Calculated properties

* NiSi [Pnma, no. 62], MnP-type cell with c > a > b, [010] shear loading on (101), otherwise stress-free: r²SCAN bond length d of the most stretched Ni–Ni pair at a shear strain of 0% 2.686 Å, bond length d of the most stretched Ni–Ni pair at a shear strain of 1.4% 2.703 Å, bond length d of the most stretched Ni–Ni pair at a shear strain of 3.5% 2.731 Å, bond length d of the most stretched Ni–Ni pair at a shear strain of 7% 2.791 Å, bond length d of the most stretched Ni–Ni pair at a shear strain of 8.8% 2.830 Å, bond length d of the most stretched Ni–Ni pair at a shear strain of 10.5% 2.880 Å
* NiAl [Pm-3m], in shear on (123) along [11-1], other stresses relaxed: r²SCAN bond length d of the most stretched Ni–Ni pair at a shear strain of 31.5% 3.531 Å